Simulation summary

Zn$_{2}$In$_{3}$AlO$_{8}$ (R-3m) | PBE0@PBE | theoretical smallest direct gap: 4.024 eV
fluorite-type Al$_{2}$Cu | GGA-PBEsol | lattice constant a: 5.730 Å | density: 4.148 g/cm³ | mean distance to the nearest neighbour: 2.481 Å [experiment: Al2Cu (khatyrkite, I4/mcm): density 4.42 g/cm³ (calculated from X-ray cell, natural crystal with minor Zn)]
TiCu$_{2}$Al (P4/mmm) | EAM (force field) | shear modulus (Hill average): 29.50 GPa | Young's modulus (Hill average): 78.97 GPa | elastic constant C11: 130.1 GPa | elastic constant C12: 40.41 GPa | elastic constant C13: 77.34 GPa | elastic constant C33: 85.31 GPa
In$_{4}$P$_{3}$As (R-3m), -2.4% biaxial strain in the (10-10) plane, other dimensions held | GGA-PBEsol | density of states within about 0.2 eV of the Fermi level: 0.464 states/eV per atom | energy relative to the unstrained cell: 14.94 meV/atom | mean in-plane stress, positive in tension: -5.111 GPa
Mg$_{6}$SiSnGe (Imm2), +2.4% biaxial strain in the (010) plane, other dimensions held | HSEsol (remark: doubtful: the step to a band edge, which was taken from another method's bands, may not hold here) | theoretical smallest direct gap: 0.537 eV
TiMoSe2Te2, sheet | MS2 (remark: doubtful: it includes the strain energy of another functional's geometry) | formation energy: -0.58 eV per atom
MnAu$_{3}$ (Cmmm) | GGA-PBEsol (remark: not the ground state) | formation energy: 0.05 eV per atom
GaAl$_{5}$Sb$_{6}$ (P3m1) | GGA-PBE (remark: without LO-TO splitting) | highest zone-center phonon frequency: 319 cm⁻¹
SnTiO$_{2}$S$_{2}$ (Cmmm) | GGA-PBEsol | mean electron effective mass: 0.40 electron masses
Ba2LaNbS6 (C2/m) | PET-OMAD-S (machine-learned potential) | volume: 26.3 Å³ per atom
NbBGe2 (P3m1), on the lattice of VBGe2 | GGA-PBEsol | density of states within about 0.2 eV of the Fermi level: 0.065 states/eV per atom
rock-salt hafnium mononitride, -3% biaxial strain in the (001) plane | r²SCAN (remark: doubtful) | energy relative to the unstrained cell: 51.94 meV/atom
ZrHf$_{3}$Si$_{8}$ (Cm) | SevenNet-l3i5 (machine-learned potential) (remark: without LO-TO splitting) | highest zone-center phonon frequency: 403 cm⁻¹
Pb$_{7}$GeO$_{8}$ (Cm) | rev-vdW-DF2 | mean electron effective mass: 0.42 electron masses
Ti$_{2}$Mo$_{2}$CN$_{3}$ (Imm2) | WC | density of states within about 0.2 eV of the Fermi level: 0.358 states/eV per atom
full-Heusler LiPd$_{2}$Ge | GGA-PBEsol | elastic constant C44: 75.14 GPa | Poisson's ratio (Hill average): 0.414